formula & space group & case & method & remark & result \\
\hline
NaLi$_3$ZrSe$_4$ & P$\bar{4}$3m & - & DFT-HSE06 & - & calculated band gap 3.67 eV \\
ZnPdAu6 & I4/mmm & - & HSEsol & doubtful & density of states within about 0.2 eV of the Fermi level 0.273 states/eV per atom \\
MgSnO$_2$ & I4mm & +0.5% (100) biaxial strain & HSE06+D3 & without LO-TO splitting & top optical phonon 594 cm⁻¹ \\
NbIrCo & P6$_3$/mmc & - & DFT-PBEsol & - & bulk modulus 289 GPa \\
Ti5MoCN5 & P3m1 & - & HSE03 & - & density of states within about 0.4 eV of the Fermi level 0.355 states/eV per atom \\
SrAg$_2$Al & R3m & - & DFT-r2SCAN & - & volume 25.4 Å³ per atom \\
PdPt$_5$Ag$_2$ & Immm & - & EAM (force field) & - & lowest optical phonon at the zone centre (negative if imaginary) 69.64 cm⁻¹ \\
Mg$_2$ScGe & P4/mmm & - & DFT-HSE06 & - & bulk modulus 64 GPa \\